| Crystal | Symmetry | System | Method | Remark | Result | expt. |
|---|---|---|---|---|---|---|
| CdO | Fm3̄m | - | PBE+D3(BJ) | doubtful | mean density of states in a window of roughly ±0.4 eV centred on EF 0.044 states/eV per atom | - |
| Si₆C₃SnGe₂ (010) surface | Cm | t_film = 5.4 Å | PET-OMat-S (machine-learned potential) | - | surface formation energy 1.32 J m⁻² | - |
| SnSb₂S₂Te₂ | R3̄m | point defect V_{Sb}⁰, 28-atom host supercell, chemical potentials taken from the elemental phases | PET-OMat-S (machine-learned potential) | - | E_f -0.07 eV | - |
| InAgYNa | - | (110) film, around 8 angstroms thick, outermost indium swapped out for cadmium | r2SCAN | - | E_vac − EF 3.23 eV | - |
| ordered YSc₀.₅In₀.₅N₂ (100) surface | I4̄m2 | t_film = 4.8 Å | MACE-MPA-0 (machine-learned potential) | - | surface formation energy 0.80 J m⁻² | - |
| PdAu | P4/nmm | (110) surface, 4.0 Å film | EAM (force field) | - | surface formation energy 1.33 J m⁻² | - |
| Cu2O | Pn-3m | (111) surface, 12.2 Å film | r2SCAN | - | CBM depth below vacuum 4.13 eV | Cu2O (Pn-3m): electron affinity = 3.1 eV (approximate value) |
| InGaSb2 | P3m1 | (11-20) surface, 8.9 Å film | PW91 | doubtful: it includes the strain energy of another functional's geometry | surface formation energy 0.30 J m⁻² | - |
| TaMo | Pm-3m | - | PBEsol | - | mean density of states in a window of roughly ±0.2 eV centred on EF 0.591 states/eV per atom; mean Fermi speed 8.008 10⁵ m/s | - |
| triclinic RuP₄ | - | - | PBE | - | calculated maximum gap around the Fermi energy 1.097 eV; calculated energy separation between the highest filled and lowest empty states 1.097 eV | band gap = 0.64 eV (h, triclinic, powder, 400 to 550 K, thermal gap, twice the resistivity activation energy, resistivity vs temperature) |
| CuAlTe2 | I-42d | Mg substituting for Al, 1 in 8 | SevenNet-l3i5 (machine-learned potential) | - | ΔE_sub -0.42 eV | - |
| MnP-type PtGe (100) surface | - | t_film = 8.7 Å | rSCAN | - | E_vac − EF 4.96 eV | - |